First-principles data

Compound	Symmetry	Method	Energy of formation [eV/atom]
MgCd2HgO4	R3m	GGA-PBEsol	-1.19